First-principles data

Within DFT-r2SCAN, an O atom (bonded to 2 In and 1 Zn; 3.16 Å from the defect) at interstitial H (charge -1; as H on metal; nearest metals Zn at 1.7 Å, In at 1.8 Å, Ga at 3.0 Å, Zn at 3.0 Å and Ga at 3.5 Å) in amorphous InGaZnO₄ quenched at 270 K/ps (remark: not checked against measurements; a learned potential made the glass; usually not the lowest form at this charge; without the cell's charged background, about 0.2 eV higher per unit of positive charge; with the core hole its sign may differ) is found to have an O 1s binding energy shift in the initial-state approximation, relative to the O mean in the pristine film of -0.25 eV and an initial-state O 1s core-level shift (CLS) from the same atom's binding energy in the pristine structure of -0.06 eV.